Computed values

wurtzite AlN in P63mc, Ca on Al's site next to Si on Al's site, charge +1, spin 1/2, about C1 symmetry, nucleus: N with 4 Al at 1.86 to 1.91 Å, 2.79 Å from the atom with the most spin | HSE06 | principal component of A(¹⁴N) with the smallest absolute value: 0.28 MHz | ¹⁴N A-tensor eigenvalue of intermediate magnitude: 0.29 MHz | largest-magnitude principal component of the nitrogen-14 hyperfine interaction: 10.8 MHz | core contribution to A_iso(¹⁴N): -3.34 MHz